Computed values

PBEsol on HSE06 geometries gives Li on Ga's site next to Ti on Ga's site in beta-Ga2O3 (space group C2/m) (charge +2, spin 3/2, on the Ga site with 4 O at a mean 1.84 Å and the Ga site with 6 O at a mean 2.00 Å, about Cs symmetry, nucleus: Ga with 4 O at 1.82 to 1.89 Å, 3.54 Å from the atom with the most spin, mean of 2 alike) (remark: the ground state is unsure) a CQ(⁶⁹Ga) of 18.6 MHz and a site spin magnetisation (Voronoi-cell integration) of -0.004 electrons.
DD-PBE0 on HSE06 geometries gives the Fe–Li complex (Fe_Ga–Li_i) in hexagonal GaN (charge 0, spin 2, about Cs symmetry, nucleus: Ga with 4 N at 1.91 to 1.96 Å, 3.15 Å from the atom with the most spin, mean of 2 alike) a CQ(⁶⁹Ga) of -8.41 MHz and a site spin magnetisation (Voronoi-cell integration) of 0.008 electrons.